First-principles data

formula & space group & system & theory & remark & result \\
\hline
reaction IrCl3(OH)(g) + e⁻ → IrCl3⁻(g) + OH(g) & - & - & CCSD(T)//ωB97X-D3(BJ) & not checked against measurements; a ground state's spin is unsure & 0 K thermochemical limit for the reaction -0.97 eV \\
amorphous In-Zn oxide (In:Zn = 1:5) & - & Zn atom (neighbours O at 1.95, 2.01, 2.03 and 2.15 Å; nearest metal Zn at 2.79 Å; 3.93 Å from the defect) at interstitial H (charge 0; as H on metal; nearest metals Zn at 1.7 Å, Zn at 1.7 Å, Zn at 2.4 Å, Zn at 2.7 Å and Zn at 2.8 Å) & r2SCAN & a learned potential made the glass; this form is never the stable one in HSE06 & atomic s spin population ρ$_s$ in the PAW sphere -0.002 electrons; p-electron spin moment of the atom within its PAW sphere 0.001 electrons; local d spin magnetization in the PAW sphere 0.007 electrons \\
α-quartz silicon(IV) oxide & #154 & interstitial Fe, total magnetization (μB): 4 for q = +2, 3 for q = +1 & HISS & - & ΔQ (+2/+1) 7.22 amu^½ Å; maximum ionic displacement between the +2 and +1 charge states 0.77 Å \\
electron-induced loss of a singly charged chlorine cation from gas-phase RuFCl leaving neutral RuF and 2 free electrons & - & - & B2GP-PLYP-D3(BJ)//ωB97X-D3(BJ) & not checked against measurements & 0 K thermochemical limit for the reaction 17.12 eV \\
otherwise H-terminated Si(001)-(2×1) & - & reaction SiCl3* + H* → SiCl2* + HCl(g) (elimination from an adsorbed fragment; the group's Cl leaves with the other site's H, and its Si atom bonds to that site) at neighbouring atoms of two dimers in one row (Ge-SiCl3 and Ge-H), 2.36 nm² simulation cell & HSE06-D3(BJ)//r2SCAN+rVV10 with a CCSD(T) cluster correction & not checked against measurements & reaction energy including product desorption 1.96 eV; reaction energy with products still adsorbed 1.76 eV; E$_{des}$ of the gaseous product 0.20 eV \\
InGaZnO$_4$ quenched into the amorphous state at 270 K ps⁻¹ & - & O atom (bonded to 2 Ga; 2.90 Å from the defect) at an O vacancy holding one H (charge +1; as H on metal; the missing O was bonded to 2 In and 1 Zn; nearest metals Zn at 1.9 Å, In at 2.1 Å, In at 2.3 Å, Ga at 3.2 Å and Ga at 3.3 Å) & r2SCAN & such values missed their lab check; a learned potential made the glass & NQCC C_Q for ¹⁷O 4.66 MHz; EFG tensor asymmetry 0.83 \\
B in place of one Al atom 2.2 Å below the Al/Rh-terminated RhAl(110) surface & - & - & rev-vdW-DF2 & - & B height above the topmost atoms of the clean surface -1.70 Å; deviation of the boron atom from the regular lattice position 0.73 Å; nearest-neighbor B–Rh distance 2.08 Å; nearest-neighbor B–Al distance 2.45 Å; atoms-in-molecules (AIM) charge of boron 0.15 e; largest host-lattice atomic displacement u$_{max}$ 0.15 Å \\
free-standing HfO$_2$ slab (parent phase: polar orthorhombic Pca21, orientation: (111), cation layers: 5) & - & c as the polar axis, O exchanged for F on the negative surface and F⁻ adsorbed on the positive surface, 3 of each per 1×2 cell of area 90 Å² & r2SCAN+rVV10 & not checked against measurements & ratio of mid-film to bulk polar displacement along the bulk polar direction 122 %; magnitude of the in-plane cation–anion polar displacement at the film center 0.261 Å; cation off-centering with respect to the anion sublattice in the middle of the film, toward the positive face 0.238 Å \\
Bi on S's site in free-standing monolayer 1T-SnS2 & - & - & dielectric-dependent range-separated hybrid r2SCAN & such values missed their lab check & ε(1+/0) − E$_v$ 2.02 eV; E$_c$ − ε(1+/0) 1.57 eV; ε(+1/0) vs. vacuum -6.01 eV; ε(0/1−) − E$_v$ 2.22 eV; E$_c$ − ε(0/1−) 1.36 eV; ε(0/-1) vs. vacuum -5.80 eV \\
loss of one O atom from adsorbed CHCHO to the Ni(111) surface, leaving C$_2$H$_2$* and O* & - & - & r2SCAN+rVV10//rev-vdW-DF2 & not checked against measurements & reaction energy with each species adsorbed separately -0.72 eV \\
bare monoclinic WO3(001) & - & ordered monolayer of the amine C10H6F17N (R-NH2 → RNH2*, R = 1H,1H,2H,2H-perfluorodecyl), 3.69 molecules per nm², 2 per cell & optB88-vdW on rev-vdW-DF2 geometries & not checked against measurements & SAM formation energy per molecule vs the unfunctionalized surface and gas-phase precursor (negative if exothermic) -2.75 eV \\
anatase titanium(IV) oxide & #141 & Re incorporated on the Ti sublattice & HSE06 & - & full width at half maximum of the emission band at 300 K for hole capture at charge +2 0.70 eV \\
first intermediate in the aqueous cleavage of the Ge-Ge bond of GeH2(OH)-GeH3 (a cluster model of germanium) by F⁻ & - & 3 further explicit waters, etchant at 1 mol/L, associative path; at this point: adduct & ωB97M-V/SMD//B3LYP-D4 & - & Wiberg bond index of the Ge–Ge bond to the leaving group 0.96; intrinsic atomic orbital partial charge on the central germanium atom 0.71 e; net atomic charge of the leaving Ge from IAO population analysis 0.23 e; Wiberg bond index of the newly formed Ge–F bond 0.27 \\
isolated neutral Pd–Sn atom pair & - & lowest-energy state found, zero impact parameter, as a function of c.m. collision energy & scalar-relativistic Hartree-Fock & not checked against measurements & closest-approach distance at 1 eV 2.080 Å; closest-approach distance at 3 eV 1.951 Å; closest-approach distance at 10 eV 1.731 Å; closest-approach distance at 30 eV 1.498 Å; closest-approach distance at 100 eV 1.228 Å; closest-approach distance at 300 eV 0.969 Å \\
a rearranged form of bare β-Ga2O3(010), after adsorbing 10.2 H per nm² & - & 1.37 nm² cell & r2SCAN+rVV10 & a rebuilt layer, which a real surface needn't reach & ΔE$_{vac}$ vs. the unmodified surface (referenced to the potential deep in the slab) -1.56 eV \\
clean Ru(0001) & - & ordered monolayer of the thiol C2H6S (R-SH → RS* + ½ H2, R = ethyl), grafting density 4.54 molecules/nm², 2 per simulation cell & rev-vdW-DF2 & not checked against measurements & SAM formation energy per molecule vs the unfunctionalized surface and gas-phase precursor (negative if exothermic) -2.29 eV; area-normalised energy of reaction between the uncoated substrate and the vapour (negative when exothermic) -10.4 eV/nm²; work function Φ of the uncoated substrate 5.33 eV \\
hexagonal SrCu & #194 & at the r2SCAN equilibrium geometry & HSE06 & without dispersion, so weakly bound layers or chains may lie too far apart & specific Sharvin conductance, (0001) plane 0.342 ×10¹⁵ S/m²; specific Sharvin conductance, (10$\bar{1}$0) plane 0.363 ×10¹⁵ S/m²; specific Sharvin conductance, (11$\bar{2}$0) plane 0.360 ×10¹⁵ S/m²; specific Sharvin conductance, (10$\bar{1}$1) plane 0.370 ×10¹⁵ S/m² \\
fluorinated bixbyite In$_2$O$_3$(111) with 3.4 F/nm² & - & reaction In* + 3 F* + 3 CH3OH(g) → In vacancy + In(OCH3)3(g) + 3 HF(g) at a top In atom (originally bonded to 3 O and 3 F), in-plane supercell area: 1.78 nm2 & RPBE//r2SCAN+rVV10 & r2SCAN+rVV10 missed its lab check on which materials etch & ΔE$_{rxn}$ per atom removed (overall reaction) 5.04 eV \\
gas-phase reaction BiF3 + NH3 → BiF2(NH2) + HF & - & - & ωB97M(2)//PBE0-D3(BJ) & not checked against measurements & enthalpy change of the reaction at 298 K 57.7 kJ/mol \\
Ru(PF3)3 adsorbed on Ru/Si-terminated CsCl-type RuSi(110) & - & - & rev-vdW-DF2 & - & total net Bader charge summed over the adsorbate atoms -0.44 e; ΔΦ upon adsorption (1 adsorbate per 1.7 nm²) 0.30 eV; highest adsorbate normal-mode frequency (harmonic approximation) 858 cm-1 \\
clean W(110) & - & reaction Hf(NMe2)4 → Hf(NMe2)3* + NMe2* (Hf(NMe2)4 = tetrakis(dimethylamido)hafnium) at a full inhibitor layer of diethyl sulfide (bound by Et2S → C2H5S* + C2H5*; 2.7 per nm²), less one molecule per cell,, 1.48 nm² periodic slab, gas held at 10 Pa & transition-state theory on r2SCAN+rVV10 & not checked against measurements; from a constrained structure, not a true saddle; the inhibitors move aside, over an unknown barrier; the top may be a constrained point on the way into the layer; with estimated vibrations & log₁₀ of the Arrhenius prefactor for the surface reaction starting from the adsorbed state, in s⁻¹, at 250 °C 8.5; lg(k/s⁻¹) for the reaction starting from the adsorbed state, 250 °C 2.2 \\
gaseous Fe(C4H6)(CO) & - & name: (butadiene)(carbonyl)iron & binary-encounter-Bethe (BEB) theory on Hartree-Fock orbitals with an ωB97M-V threshold & not checked against measurements; Hartree-Fock's electronic state may differ from DFT's; spin-contaminated & Maxwellian EII rate coefficient at kT_e = 2 eV 7e-16 m³/s; Maxwellian EII rate coefficient at kT_e = 3 eV 3.9e-15 m³/s; Maxwellian EII rate coefficient at kT_e = 5 eV 2e-14 m³/s; Maxwellian EII rate coefficient at kT_e = 10 eV 9.6e-14 m³/s \\
[MoO$_2$(PO$_4$)(OH)(H$_2$O)]²⁻ anion in water & - & octahedral, singlet, ligand bound by 2 phosphoryl O; ligand, in any protonation state: phosphate & ωB97M-V/SMD//B3LYP-D4 with 12 explicit outer waters & - & intrinsic atomic orbital charge summed over the explicit outer waters -0.45 e \\
wet-chemical oxidation by aqueous HO$_2$⁻ of the Ge-H bond in GeH(GeH$_3$)$_2$-H (cluster model for germanium) & - & oxidation by a one-step mechanism, 1 mol dm⁻³ etchant, 2 explicit water molecules added & PBE0-D3(BJ)/SMD//B3LYP-D4 & this method missed its lab check; the change with temperature is unreliable; B3LYP-D4 and ωB97M-V disagree, so the saddle may be misplaced; ωB97M-V's barriers for Ge and SiGe are far above those from measured etch rates & log10 k (Eyring, per bond, k in s⁻¹, 80 °C, 1 M etchant) -5.5 \\
a shorted capacitor of tetragonal (P4mm) PbTiO3 (001) between SrO-ended SrRuO3(001) electrodes & - & 17 cation planes thick, ending in TiO2, at -3% biaxial strain, cubic perovskite SrRuO3 strained to fit the film, abrupt single-domain model & RPBE on r2SCAN+rVV10 geometries & the same calculation in HSE06 missed its lab check; sensitive to spin; carriers spilled into the film in r2SCAN+rVV10, so barriers and fields reflect a pinned band edge, not the interface & n-type SBH (polarization away from the interface) 1.91 eV; Φ$_n$ (P pointing toward the interface) -0.54 eV; hole injection barrier at the electrode from which the polarization points away -0.15 eV; E$_F$ − E$_V$ at the interface that the polarisation points towards 2.30 eV \\
3C-SiC (F-43m) with Sb on 1.56% of the Si sites (7.6×10²⁰ cm⁻³) & - & periodic array of neutral dopants, at the undoped r2SCAN lattice, no spin-orbit coupling & HSE06 on r2SCAN geometries & not checked against measurements & penetration of the Fermi level into the conduction band of the impurity-free host with as many electrons in a uniform positive background 0.436 eV \\
Ge(100)-2×1 saturated with one OH and one H per dimer (OH groups aligned on one side of the row) & - & band of the Hf-N stretch of N bonded to two C and Hf (mixed with the rock of CH3 bonded to N; 2 modes per cell) at the reacting site after the step O-H* + Hf(NMe2)4 → O-Hf(NMe2)3* + HNMe2, slab model with a cell area of 1.3 nm² & r2SCAN+rVV10 & the product may have lower forms & harmonic freq. (intensity-weighted avg.) 514 cm-1; harmonic frequency with H replaced by D 454 cm-1 \\
e + Co(NH$_2$)$_2$ → NH$_2$ + Co(NH$_2$)+ + 2e (dissociative ionization, gas phase) & - & - & B2GP-PLYP-D3(BJ)//ωB97X-D3(BJ) & not checked against measurements & 0 K thermochemical limit for the reaction 10.87 eV \\
gas-phase dissociative electron attachment e⁻ + ZnMe(SiH3) → ZnMe + SiH3⁻ & - & - & r2SCAN-D4//ωB97X-D3(BJ) & not checked against measurements & 0 K thermochemical limit for the reaction 1.55 eV \\
loss of one H atom from adsorbed MoHI$_3$ to the Mo(110) surface, leaving MoI$_3$* and H* & - & - & rev-vdW-DF2 & this method missed its lab check & E$_{TS}$ − E$_{IS}$, with the adsorbed reactant as initial state 0.30 eV \\
polar Pca2₁ phase of ZrO$_2$ with 3.12 cat.% Ba and compensating vacancies on 1.56% of O sites & - & (111) film, -3% biaxial strain, Zr$_{31}$BaO$_{63}$ SQS cell, single domain, axis 1 = long axis, axis 3 ∥ P (fluorite reference) & PBEsol & not checked against measurements & elastic stiffness constant C$_{44}$ 81 GPa; elastic stiffness constant C$_{55}$ 88 GPa; elastic stiffness constant C$_{66}$ 117 GPa \\
hexagonal YIr$_3$B$_2$ & #191 & at the r2SCAN equilibrium geometry & PBEsol + Boltzmann transport with a constant mean free path & not checked against measurements & orbital magnetoresistance with the field perpendicular to the current (three-axis average, field × mean free path = 100 T nm) 1.9 %; orbital magnetoresistance with the field perpendicular to the current (three-axis average, field × mean free path = 1000 T nm) 45 %; longitudinal orbital magnetoresistance Δρ/ρ at Bℓ = 100 T nm, averaged over three axes 0.83 %; longitudinal orbital magnetoresistance Δρ/ρ at Bℓ = 1000 T nm, averaged over three axes 13 % \\